DFT results

CsCl in Pm-3m, -3% biaxial strain in the (110) plane
functional: AM05
energy relative to the unstrained cell: 7.096 meV/atom
mean in-plane stress, positive in tension: -1.187 GPa